Simulation summary

formula, symmetry, method, elastic stiffness c13 [GPa], elastic stiffness c33 [GPa], elastic stiffness c44 [GPa], ħω_p (directional average) [eV], "ħω_p,ab [eV]", unscreened plasma frequency along c [eV]
CaHfCu2, No. 123, GGA-PBEsol, 45.75, 141.1, 32.89, 4.028, 4.641, 2.366